First-principles data

AgHg2BSe4 (I-4), temperature: 300 by PET-OMAD, anharmonic (SCPH), on a structure that the potential relaxed and DFT didn't => lowest static phonon frequency in the supercell at room temperature (SCPH, machine-learned potential) 18 cm-1, lowest cell-doubling ω_static (SCPH, 300 K, MLIP) 19 cm-1, static SCPH frequency of the lowest zone-center optical mode (when polar) at room temperature using an MLIP 20 cm-1, degree of anharmonicity at room temperature with zero-point vibrations included (SCPH, ML potential) 0.33, vibrational free energy F_vib at room temperature (SCPH, ML potential) -44.0 meV/atom, lowest temperature of dynamical stability from SCPH with an MLIP 0.0 K